Computed values

[PBEsol] C, two-dimensional structure, uniaxial ΔL/L0 = +2.4% along the in-plane direction orthogonal to a shortest lattice vector (remark: without LO-TO splitting): highest optical phonon frequency at Γ = 1552 cm-1
[GFN1-xTB (tight binding)] monoclinic SnSi₆C₃ (Cm): cell volume per atom = 14 Å^3/atom
[PBE] GaTe, two-dimensional structure (remark: without LO-TO splitting): highest optical phonon frequency at Γ = 283 cm-1
[PBE] Cs2LiInI6 (P4/mmm): cell volume per atom = 43 Å^3/atom
[PET-OMat-S (machine-learned potential)] trigonal Cd₅HgS₂Se₄ (P3m1): frequency of the lowest Γ-point optical mode (negative values denote imaginary frequencies) = 19.84 cm-1
[PET-OMAD-S (machine-learned potential)] Hg4Sn2S4TeSe (Amm2): Voigt–Reuss–Hill shear modulus = 19.60 GPa, Hill-averaged Young's modulus = 52.84 GPa, Poisson's ratio νH in the Hill approximation = 0.348, longitudinal wave speed cL in a polycrystal = 3.189 km s⁻¹, aggregate shear-wave velocity VS = 1.539 km s⁻¹, elastic-constant Debye temperature TD = 181.2 K
[RPBE] Pt5AgCu3Al3 (P2/m), -3% biaxial strain in the (100) plane: near-Fermi-level density of states (DOS, window half-width ≈ 0.4 eV) = 0.220 states/eV per atom
[PBE] monoclinic LaYCo₄P₄ (C2/m), +2% biaxial strain parallel to (001): magnetization M = 0.3 μB per atom
[PBEsol] cubic NiSi₂ (Fm-3m), uniaxial [111] strain of +2%, laterally clamped: computed band gap = 0.0 eV
[r2SCAN] orthorhombic GeSiCSn (Pmm2): cell volume per atom = 18 Å^3/atom
[PBE] CuPt-ordered GaAlAs2 (R3m), -3% uniaxial strain along [1-100]: cell volume per atom = 23 Å^3/atom
[LDA] cubic Sr₂MgReO₆ (Fm-3m): magnetization M = 0.0 μB per atom